Simulation summary

We ran SOGGA on Pb on the Ga site (Pb$_\text{Ga}$) (2-fold site) in Fe1 Ga3 [P4$_{2}$/mnm] (4.17% Pb doping) (remark: doubtful: the moment doesn't fit the electron count, so bands are partly filled on this k-mesh) and found that its net spin magnetic moment per cell is 0.832 μ_B and its maximum site-projected spin moment is 0.146 μ_B.

We ran N12 on Pt substituting for Ag in AgNCO [P21/m] (1 in 8) and found that its net spin magnetic moment per cell is 1 μ_B and its maximum site-projected spin moment is 0.412 μ_B.

When Mn on the Si site (Mn$_\text{Si}$) in orthorhombic ZnSiN$_{2}$ [Pna2$_{1}$] (1/8 substitution) is calculated with HLE16, the net spin magnetic moment per cell is 3 μ_B and the maximum site-projected spin moment is 3.382 μ_B.

We ran DFT (r2SCAN) on O on the N site (O$_\text{N}$) in N2 Na1 Ta1 [I$\bar{4}$2d] (1/16 substitution) (remark: doubtful: the moment doesn't fit the electron count, so bands are partly filled on this k-mesh) and found that its net spin magnetic moment per cell is 0.628 μ_B and its maximum site-projected spin moment is 0.045 μ_B.

When Co on the Cu site (Co$_\text{Cu}$) in stannite-type Cu$_{2}$ZnGeSe$_{4}$ (1/8 substitution) is calculated with DFT (PBEsol) (remark: doubtful: the moment doesn't fit the electron count, so bands are partly filled on this k-mesh), the net spin magnetic moment per cell is 2.369 μ_B and the maximum site-projected spin moment is 1.767 μ_B.

We ran DFT (r2SCAN) on Mn on the Fe site (Mn$_\text{Fe}$) in Fe1 H2 O5 P1 [C2/c] (1/4 substitution) (remark: not the ground state; doubtful: the cell isn't fully relaxed) and found that its net spin magnetic moment per cell is 19 μ_B and its maximum site-projected spin moment is 4.073 μ_B.

When Pb on the Fe site (Pb$_\text{Fe}$) (site 2 of 2) in Fe2 K1 Rb1 Se4 [C2] (1/8 substitution) is calculated with DFT (PBEsol), the net spin magnetic moment per cell is 4 μ_B and the maximum site-projected spin moment is 2.939 μ_B.

We ran DFT (r2SCAN) on a neutral O interstitial in MgV2O2F6 [C2] (33-atom cell) and found that its net spin magnetic moment per cell is 6 μ_B and its maximum site-projected spin moment is 0.930 μ_B.

We ran TM on Ag substituting for Zn (site 1 of 3) in Mg2Zn5O7 [C2/m] (1 in 15) and found that its net spin magnetic moment per cell is 0.999 μ_B and its maximum site-projected spin moment is 0.368 μ_B.

We ran GAM on Al on the Ta site (Al$_\text{Ta}$) in perovskite KTaO$_{3}$ (1/8 substitution) and found that its net spin magnetic moment per cell is 2 μ_B and its maximum site-projected spin moment is 0.203 μ_B.

When Cd substituting for Li in FrLiWO4 [I-4] (1 in 4) is calculated with DFT (r2SCAN), the net spin magnetic moment per cell is 1 μ_B and the maximum site-projected spin moment is 0.274 μ_B.

We ran GAM on V substituting for Sn in 1T-SnSe2 [P-3m1] (11.1% V) and found that its net spin magnetic moment per cell is 1.075 μ_B and its maximum site-projected spin moment is 1.679 μ_B.

We ran MGGAC on Sb on the Cd site (Sb$_\text{Cd}$) (next to 4 Se) in Cd3 Se2 Te1 [P31m] (1/18 substitution) and found that its net spin magnetic moment per cell is 0.995 μ_B and its maximum site-projected spin moment is 0.348 μ_B.

When AlFe9Si6 [P1] (middle pair) is calculated with DFT (PBEsol) (remark: doubtful: the cells may differ in a second way, such as a distortion that only some of them made, so their differences needn't come from the stated change), the net spin magnetic moment per cell is 20.98 μ_B.

When Br on the O site (Br$_\text{O}$) in cubic perovskite BaZrO$_{3}$ (1/24 substitution) is calculated with DFT (r2SCAN) (remark: doubtful), the net spin magnetic moment per cell is 0.248 μ_B and the maximum site-projected spin moment is 0.029 μ_B.

We ran DFT (r2SCAN) on Li on the Zn site (Li$_\text{Zn}$) in Mg2 O3 Zn1 [P4$_{2}$/mmc] (1/4 substitution) and found that its net spin magnetic moment per cell is 1 μ_B and its maximum site-projected spin moment is 0.132 μ_B.